Calculated properties

| Crystal | System | Theory | Remark | Quadrupole coupling C_Q of ¹⁷O [MHz] | Field-gradient asymmetry η |
|---|---|---|---|---|---|
| amorphous InGaZnO₄ generated with a cooling rate of 3 K/ps | O atom (bonded to 2 In and 1 Zn; to 2 In, 1 Ga and 1 Zn without the defect; 2.65 Å from the defect) at an O vacancy (charge 0; the missing O was bonded to 2 In, 1 Ga and 1 Zn; nearest metals Zn at 1.5 Å, In at 1.9 Å, Ga at 2.1 Å, In at 3.0 Å and Ga at 3.6 Å) | r2SCAN meta-GGA | such values missed their lab check; a learned potential made the glass; includes a lasting rearrangement of the glass; the sign means little, as η is near 1 | 2.94 | 0.95 |